Simulation summary

[HSE06] Al2BeN4Si [Pc, monoclinic]: volume = 9.3 Å³/atom
[r²SCAN+rVV10] Ca3In2S4 [P-3m1], (0001) surface: ionization energy = 5.70 eV
[PBEsol] Al4CuGe2Na2Pt [I4/mmm, tetragonal], (001) face: work function = 2.28 eV
[r2SCAN] Pd5AuGe (palladium gold germanide) [P4/mmm, tetragonal]: net moment = 0.00 μB/atom